formula; case; theory; remark; result
Mo(NO)(a) → Mo(a) + NO(a) on the (111) face of molybdenum; -; r²SCAN+rVV10//rev-vdW-DF2; "the same calculation in rev-vdW-DF2 missed its lab check; only an estimate, as no saddle converged"; activation energy from the adsorbed reactant 0.38 eV
the reaction CH3CH2CH2CH2* → CH3CH2CH2CH* + H* on Rh(111); -; rev-vdW-DF2; this method missed its lab check; activation energy from the adsorbed reactant 0.35 eV
elementary step Al(C2H5)2I* → Al(C2H5)I* + C2H5* on Al3Sc(111) with mixed Al/Sc termination; -; RPBE//rev-vdW-DF2; an adsorbate has partly split; activation energy from the adsorbed reactant 0.73 eV
Ru(tmm)(CO)2* dissociation to Ru(CO)2* + tmm* on the (10-11) facet of ruthenium; tmm: trimethylenemethane; RPBE//rev-vdW-DF2; -; activation energy from the adsorbed reactant 0.41 eV
the reaction Si3H8* → SiH3SiH2* + SiH3* on Si-terminated tetragonal MoSi2(112) precovered with 16.9 Si per nm²; 1.24 nm² cell; r²SCAN+rVV10//rev-vdW-DF2; "the same calculation in rev-vdW-DF2 missed its lab check on clean surfaces' barriers; the surface itself rearranges; the layer rearranges into a lower form than its reference; the layer has a lower arrangement that the search missed; counts from the reactant's rearranged layer"; "activation energy from the adsorbed reactant 0.72 eV; reverse reaction barrier with respect to separately adsorbed products 2.34 eV"
CH3CCH3_ads → CH3CCH2_ads + H_ads on silicon-terminated TiSi2(111) with the C54 structure; -; rev-vdW-DF2; this method missed its lab check; activation energy from the adsorbed reactant 0.41 eV
bond scission of adsorbed H2O that gives OH* and H* on iridium (111); -; r²SCAN+rVV10//rev-vdW-DF2; the same calculation in rev-vdW-DF2 missed its lab check; "activation energy from the adsorbed reactant 0.86 eV; energy of the activated complex relative to the reactant in the gas phase 0.16 eV"
NiO* dissociation to Ni* and O* on the Ni(111) surface; -; r²SCAN+rVV10//rev-vdW-DF2; "the same calculation in rev-vdW-DF2 missed its lab check; the saddle has no imaginary mode on a rigid slab"; activation energy from the adsorbed reactant 0.12 eV